Calculated properties

DFT-PBEsol gives BaB₅O₄ (110) (Pmn2₁) a surface energy γ of 1.52 J/m^2. DFT-r2SCAN predicts that the (100) surface of Tl2Ni2O7 (Fd-3m) (no spin) (remark: may be polar) has a surface energy γ of 1.54 J/m^2. DFT-r2SCAN gives intermetallic NbRe₂Rh₅ (102) (Pmmn) a surface energy γ of 2.84 J/m^2. DFT-r2SCAN gives the (001) surface plane of molybdenum manganese silicide (Mo₅Mn₆Si₈) (Pnma) a surface energy γ of 2.09 J/m^2.